First-principles data

| Compound | Space group | Theory | Result |
|---|---|---|---|
| CNNa phase III | - | r²SCAN | electron mass (along a) 0.91 m_e; electron mass (along b) 3.6 m_e; electron mass (along c) 9.7 m_e |
| Ra2VBr6 | P21/c | r2SCAN+U+rVV10 | electron mass (along b) 4.5 m_e; electron mass (at 3° from a) 20 m_e |
| MgMnO12V5 | P1, no. 1 | r2SCAN+U | electron mass (at 5° from c) 1.5 m_e; electron mass (at 19° from the normal to the bc plane) 12 m_e; electron mass (at 21° from [11−1]) 13 m_e |
| CsSrIrCl6 | P312 | r2SCAN+rVV10 | electron mass (in the ab plane) 6.8 m_e; electron mass (along c) 4.6 m_e |